Q: What does revPBE0 give for SrB2PtO6 (No. 148) (at 4 GPa)?
A: The theoretical Eg is 4.88 eV.

Task: estimate the HSE06 result for SrGeSeO6 (P312) (on the lattice of SrGeTeO6).
Answer: theoretical Eg 3.98 eV

Task: estimate the PBEsol result for W2Nb (No. 63) ((100) in-plane biaxial strain of +2.4%, no out-of-plane cell relaxation).
Answer: theoretical Eg 0.00 eV

Task: estimate the OFR2 result for SrAuSn (P63/mmc) (on the lattice of BaAuSn).
Answer: theoretical Eg 0.00 eV